{"formula": "LaSO", "sg": "Cmce, no. 64", "case": "(110) facet, 8.1 Å thick", "xc": "PBE0@PBE", "VBM depth below vacuum [eV]": 4.75}